Calculated properties

substitutional Sn on the Ga site in freestanding GaTe monolayer by hybrid DFT (HSE06) => lowest-energy charge state for a mid-gap Fermi level 1 e, highest thermodynamically stable charge state 1 e, minimum stable defect charge q_min -1 e
α-quartz SiO₂, defect pair of O-site N and Si-site As (N_O–As_Si), charge +1, C1 symmetry, local vibrational mode: the only one, an asymmetric Si-N-As stretch, in a phonon gap by RPBE at r2SCAN's lattice (remark: its lab check passed, but had no case like this) => ν_harm 896 cm^-1
diamond-cubic Ge (space group Fd3̄m), substitutional Cu atom (Cu_Ge), with the pure elements as reservoirs by rev-vdW-DF2 with HSE06 band edges (remark: an unsure finite-size correction; not checked against measurements) => E_form (E_F at midgap) 1.11 eV, defect charge state q (E_F at midgap) -2 e
SrTiO₃–BaZrO₃ perovskite superlattice with (111) orientation, 3 and 1 cation planes in turn, stress-free, space group P1, pseudocubic axes a ≤ b ≤ c, single domain at 0 K and fixed strain by DFT (LDA) (remark: the same calculation in r2SCAN+rVV10 missed its lab check; functionals disagree on how polar it is; the cell is polar, so this may be a frozen ferroelectric's response; omits the quantum motion that keeps real SrTiO3 non-polar) => smallest principal static dielectric constant ε_s,min 160, intermediate principal static relative permittivity 195, static relative permittivity ε_r (maximum principal value) 273
aqueous conversion of [CrO2F2] (tetrahedral, singlet) to [CrO2F2(H2O)] (square pyramidal, singlet), balanced by liquid water by r2SCAN-D4/SMD//B3LYP-D4 with no outer waters (remark: not checked against measurements) => ΔG°(25 °C) 8.3 kJ mol⁻¹
glassy Ga₂O₃, O atom (bonded to 3 Ga; 3.15 Å from the defect) at an O vacancy holding two H (charge 0; as two H on metals; the missing O was bonded to 3 Ga; nearest metals Ga at 1.7 Å, Ga at 1.9 Å, Ga at 2.1 Å, Ga at 2.9 Å and Ga at 3.2 Å) by DFT (r2SCAN) (remark: not checked against measurements; a learned potential made the glass; with the core hole its sign may differ) => initial-state chemical shift of the O 1s binding energy from its mean in the defect-free film 0.97 eV, initial-state O 1s core-level binding energy shift relative to the same atom in the defect-free structure 0.06 eV
the aqueous cleavage of the Si-N bond of Si(OH)3-N(SiH3)2 (a cluster model of silicon nitride) by HO2⁻ (keeping its O-O bond), 3 further explicit waters, etchant at 1 mol/L, associative path by LC-ωPBE-D3(BJ)/SMD//B3LYP-D4 (remark: this method missed its lab check) => Gibbs free energy of association of the separated reactants into the reactant complex at 25 °C -16.9 kJ mol⁻¹, Gibbs free energy of the first transition state (Si-O bond formation) relative to the separated reactants at 25 °C 27.9 kJ mol⁻¹, relative free energy ΔG of the adduct IM1 at 25 °C (separated reactants taken as zero) 15.7 kJ mol⁻¹, ΔG of the second intermediate vs. separated reactants (adduct, 25 °C) 52.7 kJ mol⁻¹, Gibbs free energy change from the separated reactants to the product complex at 25 °C -17.7 kJ mol⁻¹
unsupported (001) nanosheet comprising 6 cationic layers of antipolar Pbca-ZrO₂, indexed on a 10.1 × 5.3 × 5.1 Å cell, at +1.5% biaxial strain, bare by one-shot HSE06 on r2SCAN+rVV10 orbitals and geometries (remark: not checked against measurements; the k-mesh can miss a band edge) => electron affinity from the bulk CBM, averaged over both surfaces 3.55 eV
4H-SiC (space group P63mc), B on C's site, 4H polytype, charge 0, spin 1/2, on the quasi-cubic site of C, about C1 symmetry, nucleus: C with 4 Si at 1.87 to 1.90 Å, 3.15 Å from the atom with the most spin by PBEsol on HSE06 geometries => isotropic HFCC for ¹³C 1.61 MHz, axial component b of the carbon-13 hyperfine tensor (A∥ = a + 2b) 2.76 MHz, spin density integrated over the atom's Voronoi cell 0.024 electrons
0.25 ML O(hcp)/Ru(0001)-(2×2), surface O atom (bonded to 3 Ru, and to Al of the adsorbate; 0.2 Å above the adsorbate-free surface's top heavy atom) beside intact adsorbed AlHMe2, coverage 0.99 per nm² by r2SCAN+rVV10 (remark: partly dissociated, with a bond stretched by over 18%; at best metastable, as a reacted form is lower) => smallest bond length d(O–Ru) 2.09 Å, longest O-Ru bond distance 2.12 Å, interatomic distance of the O-Al bond (substrate to adsorbate) 1.87 Å
NO adsorbed on bare amorphous InGaZnO4, coverage 0.86 per nm², intact by r2SCAN+rVV10 (remark: one small patch, and a learned potential made the glass; a bond of the surface opens) => Bader net charge on the adsorbed molecule or its fragments -0.60 e, adsorbate-induced shift of the vacuum level -0.21 eV, adsorbate magnetic moment, Hirshfeld spin analysis, magnitude 0.75 μB
amorphous In-Ga-Zn oxide (In:Ga:Zn = 2:1:3), O atom (bonded to 3 In and 1 Zn; 3.16 Å from the defect) at an O vacancy (charge +2; the missing O was bonded to 1 In and 2 Zn; nearest metals Zn at 2.2 Å, Zn at 2.3 Å, In at 2.4 Å, Zn at 3.1 Å and In at 3.1 Å) by DFT (r2SCAN) (remark: not checked against measurements; a learned potential made the glass; without the cell's charged background, about 0.2 eV higher per unit of positive charge; with the core hole its sign may differ) => initial-state chemical shift of the O 1s binding energy from its mean in the defect-free film 0.01 eV, initial-state O 1s core-level binding energy shift relative to the same atom in the defect-free structure 0.60 eV